Calculated properties

Within r2SCAN+D3(BJ), O (space group P42/mnm) (remark: doubtful: two programs disagree under rVV10) is found to have a calculated E$_{gap}$ of 2.11 eV.